r2SCAN + SOC + Boltzmann transport with a constant mean free path predicts that HfCuGa [P63/mmc] (r2SCAN structure) (remark: not checked against measurements; the lattice has imaginary phonons at 295 K in one or more functionals) has a transverse orbital magnetoresistance Δρ/ρ at Bλ = 100 T nm (averaged over three axes) of 2.0 %, a transverse orbital magnetoresistance Δρ/ρ at Bλ = 1000 T nm (averaged over three axes) of 42 %, a longitudinal orbital magnetoresistance Δρ/ρ at Bℓ = 100 T nm, averaged over three axes of 0.84 % and a longitudinal orbital magnetoresistance Δρ/ρ at Bℓ = 1000 T nm, averaged over three axes of 15 %.

PBEsol + Boltzmann transport with a constant mean free path predicts that MgP₄Rh₆ [No. 187] (DFT-r2SCAN optimised crystal structure) (remark: not checked against measurements) has a transverse orbital magnetoresistance Δρ/ρ at Bλ = 100 T nm (averaged over three axes) of 2.8 %, a transverse orbital magnetoresistance Δρ/ρ at Bλ = 1000 T nm (averaged over three axes) of 75 %, a longitudinal orbital magnetoresistance Δρ/ρ at Bℓ = 100 T nm, averaged over three axes of 1.5 % and a longitudinal orbital magnetoresistance Δρ/ρ at Bℓ = 1000 T nm, averaged over three axes of 23 %.

r2SCAN + SOC + Boltzmann transport with a constant mean free path gives Ag₃Ga₈Y₃ [No. 71] (r2SCAN-relaxed structure, a < b < c) (remark: not checked against measurements) a transverse orbital magnetoresistance Δρ/ρ at Bλ = 100 T nm (averaged over three axes) of 3.9 %, a transverse orbital magnetoresistance Δρ/ρ at Bλ = 1000 T nm (averaged over three axes) of 81 %, a longitudinal orbital magnetoresistance Δρ/ρ at Bℓ = 100 T nm, averaged over three axes of 1.8 % and a longitudinal orbital magnetoresistance Δρ/ρ at Bℓ = 1000 T nm, averaged over three axes of 28 %.

r2SCAN + Boltzmann transport with a constant mean free path predicts that Bi₃Se₄ [No. 166] (DFT-r2SCAN optimised crystal structure) (remark: not checked against measurements; without dispersion, so weakly bound layers or chains may lie too far apart) has a transverse orbital magnetoresistance Δρ/ρ at Bλ = 100 T nm (averaged over three axes) of 2.3 %, a transverse orbital magnetoresistance Δρ/ρ at Bλ = 1000 T nm (averaged over three axes) of 52 %, a longitudinal orbital magnetoresistance Δρ/ρ at Bℓ = 100 T nm, averaged over three axes of 1.6 % and a longitudinal orbital magnetoresistance Δρ/ρ at Bℓ = 1000 T nm, averaged over three axes of 33 %.

LAK + Boltzmann transport with a constant mean free path predicts that AuLaSb₂ [No. 129] (DFT-r2SCAN optimised crystal structure) (remark: not checked against measurements; without dispersion, so weakly bound layers or chains may lie too far apart) has a transverse orbital magnetoresistance Δρ/ρ at Bλ = 100 T nm (averaged over three axes) of 2.0 %, a transverse orbital magnetoresistance Δρ/ρ at Bλ = 1000 T nm (averaged over three axes) of 66 %, a longitudinal orbital magnetoresistance Δρ/ρ at Bℓ = 100 T nm, averaged over three axes of 0.97 % and a longitudinal orbital magnetoresistance Δρ/ρ at Bℓ = 1000 T nm, averaged over three axes of 13 %.

PBEsol + Boltzmann transport with a constant mean free path gives Ni₂SeTaTe [No. 62] (at the r2SCAN equilibrium geometry, lattice constants ordered b < a < c) (remark: not checked against measurements; without dispersion, so weakly bound layers or chains may lie too far apart) a transverse orbital magnetoresistance Δρ/ρ at Bλ = 100 T nm (averaged over three axes) of 1.7 %, a transverse orbital magnetoresistance Δρ/ρ at Bλ = 1000 T nm (averaged over three axes) of 45 %, a longitudinal orbital magnetoresistance Δρ/ρ at Bℓ = 100 T nm, averaged over three axes of 1.4 % and a longitudinal orbital magnetoresistance Δρ/ρ at Bℓ = 1000 T nm, averaged over three axes of 18 %.

r2SCAN + Boltzmann transport with a constant mean free path predicts that InMg [No. 123] (DFT-r2SCAN optimised crystal structure) (remark: not checked against measurements) has a transverse orbital magnetoresistance Δρ/ρ at Bλ = 100 T nm (averaged over three axes) of 1.2 %, a transverse orbital magnetoresistance Δρ/ρ at Bλ = 1000 T nm (averaged over three axes) of 24 %, a longitudinal orbital magnetoresistance Δρ/ρ at Bℓ = 100 T nm, averaged over three axes of 0.41 % and a longitudinal orbital magnetoresistance Δρ/ρ at Bℓ = 1000 T nm, averaged over three axes of 5.9 %.

LAK + Boltzmann transport with a constant mean free path gives NRe₂ [No. 194] (DFT-r2SCAN optimised crystal structure) (remark: not checked against measurements) a transverse orbital magnetoresistance Δρ/ρ at Bλ = 100 T nm (averaged over three axes) of 0.86 %, a transverse orbital magnetoresistance Δρ/ρ at Bλ = 1000 T nm (averaged over three axes) of 21 %, a longitudinal orbital magnetoresistance Δρ/ρ at Bℓ = 100 T nm, averaged over three axes of 0.18 % and a longitudinal orbital magnetoresistance Δρ/ρ at Bℓ = 1000 T nm, averaged over three axes of 2.3 %.